Simulation summary

An ordered monolayer of the thiol C10H5F17S (R-SH → RS* + H*, R = 1H,1H,2H,2H-perfluorodecyl, H* on a surface anion) on bare rutile TiO2(110) (2.09 molecules per nm², 2 per cell) was studied in r2SCAN+rVV10 on rev-vdW-DF2 geometries (remark: this kind of calculation missed its lab check; sensitive to the slab's thickness; such changes were mostly too negative), where its ΔΦ (vacuum level shift, no band bending) equals -0.04 eV.

An O atom (bonded to 2 In and 1 Ga; 2.53 Å from the defect) at an O vacancy with one H 2.6 Å away (charge -1; as H on metal; the missing O was bonded to 3 In and 1 Ga; the metals nearest to the vacant site are In at 1.7 Å, Ga at 2.2 Å, In at 2.2 Å, Ga at 2.5 Å and Ga at 3.5 Å) in amorphous ternary oxide containing indium and gallium in a mole ratio of 2 to 1 was studied in DFT (r2SCAN) (remark: such values missed their lab check; a learned potential made the glass; metals trap two of the electrons, and in HSE06 such forms are almost never as stable as charge +1), where its oxygen-17 quadrupolar coupling C_Q equals 5.65 MHz and its quadrupole asymmetry parameter η equals 0.49.

a free-standing (001) film of 6 cation layers cut from monoclinic (P21/c) Hf0.5Zr0.5O2 (Hf and Zr in alternate planes, 2×1 cell, bare, doped with 2 La for Hf and 1 O vacancy per 53 Å² cell, dopants in the second cation layer at the face with the lower vacuum level before doping) was studied in PBEsol on r2SCAN+rVV10 geometries (remark: not checked against measurements; the doped film is only metastable), where its energy of solution of lanthanum from hexagonal La2O3, forming monoclinic HfO2 equals 0.455 eV per La and its doping-induced change in the vacuum-level step (face with the higher undoped vacuum level minus face with the lower) equals 0.77 eV.

gaseous PdF(acac) (name: (acetylacetonato)fluoropalladium) was studied in ωB97X-D3(BJ), where its interatomic distance d(Pd-F) equals 1.891 Å, its center-to-ligand Pd-O separation equals 1.964 Å, its minimum F-Pd-O angle equals 93 deg, its maximum F–Pd–O valence angle equals 172 deg and its angle O-Pd-O equals 95 deg.

Within DFT (r2SCAN), Y on C's site in Si2CN4 [Aea2] is found to have a QTAIM charge of the Y atom with the defect in the +3 charge state of 2.07 e, a QTAIM charge of the Y atom with the defect in the +2 charge state of 2.08 e, a QTAIM charge of the Y atom with the defect in the +1 charge state of 2.03 e, a QTAIM charge of the Y atom with the defect in the 0 charge state of 2.00 e and a QTAIM charge of the Y atom with the defect in the -1 charge state of 2.04 e.

H2 adsorbed on Si-terminated Mo3Si(110) precovered with 17.7 H per nm² (A = 1.35 nm²) was studied in rev-vdW-DF2 (remark: this method missed its lab check on clean surfaces; an adsorbed state may be short-lived; the search may have missed a lower arrangement of the layer), where its Ead (negative = bound) equals -0.22 eV and its shift in adsorption energy vs. the clean surface (positive if weaker) equals 0.16 eV.

Within rev-vdW-DF2, the reaction Zr(CH3O)* → Zr* + CH3O* on Si-terminated ZrSi2(021) (axes c < a < b) (remark: this method puts whole depositions too far uphill) is found to have a reaction energy relative to isolated adsorbed species, without coadsorbate interactions of 0.43 eV.

the breaking of the Si-N bond by HF2⁻(aq) in SiN_x modeled as the cluster Si(OH)3-NH2 (1 extra explicit H2O, 1 M etchant, associative mechanism) was studied in ωB97M-V/SMD//B3LYP-D4 (remark: this method missed its lab check; with so few waters the separated reactants lie too high, so the etchant seems too reactive), where its E_elec(RC) rel. to isolated reactants equals -53.9 kJ/mol, its relative electronic energy of TS1 (Si–F formation and H transfer, separated reactants set to zero) equals -17.2 kJ/mol, its electronic energy of the first intermediate (adduct) relative to the separated reactants equals -44.0 kJ/mol, its electronic energy of the transition state involving 2 hydrogen transfers (TS2) referenced to the infinitely separated reactants equals -20.5 kJ/mol, its electronic energy of the addition intermediate Int2 relative to the separated-reactant asymptote equals -95.6 kJ/mol and its electronic energy of the silicon–nitrogen bond cleavage transition state (TS3) referenced to the infinitely separated reactants equals -83.1 kJ/mol.

Within HISS, the Cl_O defect in amorphous InGaZnO4 with a low mass density of 4.75 g cm⁻³ (on O site, pre-defect bond distances to Ga/In/In = 1.82/2.06/2.11 Å) (remark: a learned potential made the glass; not checked against measurements; one site in one model; a lower form of another sort isn't counted) is found to have a Fermi level, counted upwards from the conduction band minimum, at which the ion takes two electrons and parts into a neutral O vacancy and a distant ion (charge +1) of -0.52 eV.

the reaction N2O* → N2* + O* on Ir(111) precovered with 9.7 O per nm² (1.03 nm² cell) was studied in r2SCAN+rVV10//rev-vdW-DF2 (remark: the same calculation in rev-vdW-DF2 missed its lab check on clean surfaces' barriers; the layer rearranges into a higher form than its reference, and a lower one may exist; the search may have missed a lower arrangement of the layer), where its intrinsic activation energy of the surface step, from the adsorbed reactant equals 0.65 eV, its activation energy of the reverse reaction from the separately adsorbed products equals 1.90 eV and its saddle-point energy with respect to the gaseous reactant equals 0.35 eV.

Within RPBE on rescaled rev-vdW-DF2 geometries, a single niobium atom substituted into the aluminum lattice 4.7 Å beneath the (111) face (remark: the same calculation in rev-vdW-DF2 missed its lab check on pure metals) is found to have an E_sub (Nb replacing Al, solid Nb and Al as references) of -1.15 eV.

The rearranged defect originating from C_Pt in tetragonal Pt2Si [I4/mmm] was studied in DFT (r2SCAN) (remark: not checked against measurements; a host atom left its site as it relaxed), where its formation energy above that of the most favorable C site, at the Pt-rich extreme where the formation energy of a native defect falls to zero equals 1.53 eV, its formation energy above that of the most favorable C site, at the Si-rich extreme where the formation energy of a native defect falls to zero equals 0.00 eV and its formation energy above that of the most favorable C site, for chemical potentials at the middle of their allowed range equals 0.00 eV.

The Mg(Hf)–H(i) complex in monoclinic HfO2 [P21/c] (N↑ − N↓ equivalent to 1 μB at q = -2 and 0 μB at q = -3, higher-lying local minimum at q = -2) was studied in hybrid DFT (HSE06) (remark: one charge is never the lowest (negative U); the pair isn't bound at some charges; one vibration describes it poorly; from an extrapolated curve; such values missed their lab check), where its HR factor, q = -3, starting at the q = -2 geometry equals 65.

SiH2Cl2* → SiHCl2* + H* on Si-terminated TaSi2(10-12) with 11.8 Si/nm² preadsorbed (A = 1.53 nm²) was studied in rev-vdW-DF2, where its Si-H separation at the saddle point for the dissociating bond equals 1.58 Å, its magnitude of the TS imaginary frequency with the slab atoms held fixed equals 288 1/cm, its net QTAIM charge on the adsorbate in the transition state equals -0.22 e and its zero-point energy contribution to the forward activation barrier equals -0.07 eV.

An O atom (bonded to 4 Zn; 3.27 Å from the defect) at an O vacancy (charge 0; the missing O was bonded to 1 In, 1 Ga and 2 Zn; nearest metals Zn at 1.8 Å, In at 1.9 Å, Zn at 1.9 Å, Ga at 2.5 Å and Zn at 3.4 Å) in a-In–Ga–Zn–O with cation ratio In:Ga:Zn = 1:1:2 was studied in DFT (r2SCAN) (remark: not checked against measurements; a learned potential made the glass; with the core hole its sign may differ), where its initial-state O 1s core-level shift (CLS) from the mean O binding energy in the defect-free film equals -0.43 eV and its O 1s binding energy shift without final-state effects, relative to the same atom in the absence of the defect equals -0.05 eV.

Within r2SCAN+rVV10, the reaction Si-O + H2S → Si-SH + H-O of one molecule with one Si-O bond in phosphosilicate glass with one P to eight Si (modelled as Si32P4O74) (at the bond with the lowest transition state found) (remark: barely checked against measurements; the glass is a bond-switching model; probably about 0.2 eV too low, to judge by coupled cluster on molecules) is found to have an energy barrier relative to the most stable pre-reaction complex at the bond of 1.36 eV.

trisilylamine adsorbed on a free monolayer of WS2 (adsorbed as the whole molecule, 0.72 per square nanometre) was studied in r2SCAN+rVV10, where its Q_Bader(adsorbate), net equals 0.01 e and its VL shift upon adsorption equals -0.02 eV.

B diffusion along the coincidence interface of Ru(0001) with Ta-terminated WC-type TaN(0001) (periodic interface cell with 16:13 surface cells, 13.9° between the lattices, TaN strain 2.2% × 2.2%) was studied in DFT (r2SCAN) (remark: this method missed its lab check; an idealized interface), where its activation energy for migration of interstitial B along [2-1-10] equals 2.75 eV and its activation energy for migration of interstitial B along [01-10] equals 2.75 eV.

Rh(cyclo[CCHCHCHCH]) adsorbed on Si-terminated MnP-type RhSi(011) (axes b < a < c) precovered with 15.2 Si per nm² (A = 1.58 nm²) was studied in rev-vdW-DF2 (remark: the surface itself rearranges; an adsorbed state may be short-lived), where its smallest bond length between Rh of the adsorbate and Si of the surface equals 2.26 Å, its smallest bond length between C of the adsorbate and Si of the surface equals 1.88 Å, its longest Rh–C bond in the adsorbed species equals 2.37 Å and its length of the longest C-C bond within the adsorbed species equals 1.45 Å.

Within DFT (r2SCAN), an O atom (bonded to 2 In and 1 Zn; 2.68 Å from the defect) at an O vacancy (charge +2; the missing O was bonded to 3 In and 1 Zn; nearest metals In at 2.1 Å, In at 2.4 Å, In at 2.7 Å, Zn at 2.8 Å and Zn at 3.4 Å) in a-In–Ga–Zn–O with cation ratio In:Ga:Zn = 2:1:3 (remark: not checked against measurements; a learned potential made the glass; includes a lasting rearrangement of the glass; without the cell's charged background, about 0.2 eV higher per unit of positive charge; with the core hole its sign may differ) is found to have an initial-state O 1s core-level shift (CLS) from the mean O binding energy in the defect-free film of 0.22 eV and an O 1s binding energy shift without final-state effects, relative to the same atom in the absence of the defect of 0.03 eV.

Sb_i in amorphous Ni55W45 (initial guess: largest voids, structure relaxed, mean across sites) was studied in PBEsol on r2SCAN geometries (remark: not checked against measurements; a learned potential made the glass), where its solution energy relative to bulk Sb equals 0.65 eV and its E_sol at the TS of the minimum-barrier hop (vs. bulk Sb) equals 2.54 eV.

Within RPBE on r2SCAN geometries, one impact of a neutral 50 eV Ar atom on one-layer-thick 2D WSe2 (impacting along the normal, in-plane distances 1.12 Å from the uppermost Se and 1.16 Å from W 1.7 Å below the top, at 0 K, when the force on the projectile peaks) (remark: not checked against measurements; one trajectory, not a mean) is found to have a potential energy change ΔE_pot from the resting slab and far-off projectile of 20.46 eV.

Cd(C4H5O6)(H2O)6⁺ (aq) (capped trigonal prismatic, singlet, ligand bound by 1 carboxyl O, protonated at alcohol O ×2 and carboxyl O; ligand, in any protonation state: L-tartrate) was studied in B3LYP-D4/C-PCM with no outer waters, where its highest ν_harm equals 3834 1/cm.

The Si(Al)–Va(Al) complex in AlN (charge +1, spin 3/2, about C1 symmetry, nucleus: Al with 4 N at 1.87 to 1.92 Å, 5.05 Å from the atom with the most spin) was studied in hybrid DFT (HSE06) (remark: the ground state is unsure; the isotropic part lacks core polarization), where its ²⁷Al principal hyperfine constant Aii (smallest in magnitude) equals -9.38 MHz, its principal ²⁷Al hyperfine coupling of second-largest magnitude equals -10.5 MHz and its largest-magnitude principal value of the ²⁷Al hyperfine tensor equals -10.7 MHz.

An O atom (bonded to 1 Ga and 3 Zn; 2.70 Å from the defect) at interstitial H (charge -1; as H on metal; nearest metals Zn at 1.6 Å, Zn at 2.0 Å, Zn at 2.7 Å, Zn at 2.9 Å and Zn at 3.0 Å) in amorphous Ga-Zn oxide (Ga:Zn = 1:2) was studied in LAK on r2SCAN geometries (remark: such values missed their lab check; a learned potential made the glass; usually not the lowest form at this charge; includes a lasting rearrangement of the glass), where its oxygen-17 quadrupolar coupling C_Q equals -2.98 MHz.

Within binary-encounter-Bethe (BEB) theory on G0W0 levels//ωB97X-D3(BJ), gaseous NbF4(OtBu) (name: (tert-butoxo)tetrafluoroniobium) (remark: not checked against measurements) is found to have an ionization rate constant Kiz for Maxwellian electrons at Te = 2 eV of 1.2e-16 m³/s, an ionization rate constant Kiz for Maxwellian electrons at Te = 3 eV of 1.6e-15 m³/s, an ionization rate constant Kiz for Maxwellian electrons at Te = 5 eV of 1.5e-14 m³/s and an ionization rate constant Kiz for Maxwellian electrons at Te = 10 eV of 1.1e-13 m³/s.

Within r2SCAN + T-matrix and Boltzmann transport, Bi(In) in c-In2O3 (In site with C2 symmetry, charge state +2, free-carrier scattering neglected, defect concentration 1 × 10²⁰ cm⁻³) (remark: this method missed its lab check on dopants that give free carriers) is found to have an avg. phonon-defect scattering rate (ΔM only, f = 0.5 THz) of 0.011 ns⁻¹, an avg. phonon-defect scattering rate (ΔM only, f = 1 THz) of 0.20 ns⁻¹, an avg. phonon-defect scattering rate (ΔM only, f = 1.5 THz) of 1.3 ns⁻¹, an avg. phonon-defect scattering rate (ΔM only, f = 2 THz) of 6.5 ns⁻¹, an avg. phonon-defect scattering rate (ΔM only, f = 3 THz) of 35 ns⁻¹ and an avg. phonon-defect scattering rate (ΔM only, f = 4 THz) of 32 ns⁻¹.

Within HSE06 on r2SCAN geometries, a Ga atom (bonded to 4 O at 1.82 to 1.92 Å) in a-In–Ga–Zn–O with cation ratio In:Ga:Zn = 1:3:6 (non-defective cell, melt-quench realization 7) (remark: such values missed their lab check; a learned potential made the glass) is found to have a ⁷¹Ga quadrupole coupling constant (C_Q) of 17.2 MHz.

Within LAK on r2SCAN geometries, a Ga atom (neighbours O at 1.85, 1.86 and 1.88 Å; H at 1.55 Å; nearest metal Zn at 2.98 Å; 1.55 Å from the defect) at interstitial H (charge -1; as H on metal; nearest metals Ga at 1.5 Å, Zn at 2.0 Å, Ga at 3.0 Å, Ga at 3.3 Å and Ga at 3.3 Å) in amorphous ternary oxide containing gallium and zinc in a mole ratio of 5 to 1 (remark: such values missed their lab check; a learned potential made the glass; usually not the lowest form at this charge; includes a lasting rearrangement of the glass) is found to have a ⁷¹Ga quadrupole coupling constant (C_Q) of -24.3 MHz and a quadrupole asymmetry parameter η of 0.26.

AlH(CH3)2 adsorbed on Al-terminated θ-CuAl2(001) precovered with 2.2 Me-amd per nm² (1.83 nm² cell, Me-amd: N,N'-dimethylacetamidinate) was studied in rev-vdW-DF2 (remark: this method missed its lab check on clean surfaces; the layer has a lower arrangement that the search missed; the clean surface's cell may differ in width), where its shift in adsorption energy vs. the clean surface (positive if weaker) equals -0.48 eV.

Within HSE06 ΔSCF on r2SCAN+rVV10 geometries, a Mo atom (bonded to O and 4 Cl, and to O of the surface) of intact adsorbed MoOCl4 on bare monoclinic ZrO2(-111) (coverage 0.75 per nm²) (remark: not checked against measurements; partly dissociated, with a bond stretched by over 18%; less sure, as electrons probably drifted into a level that the hole pulls down; less sure for a transition metal in a compound) is found to have a Mo 3d5/2 XPS peak shift on the binding-energy scale (zero at Mo bonded to O and 4 Cl in gas-phase MoOCl4) of -2.18 eV.

Within harmonic transition-state theory on optB88-vdW//rev-vdW-DF2, the reaction CH3N(CH3)CH2CHNCH3* → CH3N(CH3)CH2CHNCH2* + H* on Al-terminated NiAl(100) (remark: the same calculation in rev-vdW-DF2 missed its lab check on barriers) is found to have a log₁₀ of the forward rate constant kf (s⁻¹) at 200 °C of 7.1, a log₁₀ of the forward rate constant kf (s⁻¹) at 300 °C of 8.2, a log₁₀ of the forward rate constant kf (s⁻¹) at 400 °C of 8.9, a log10(k_rev/s⁻¹) at 300 °C, per site at unit coverages of 6.1 and a log10 of the reactive sticking probability at 300 °C of 0.0.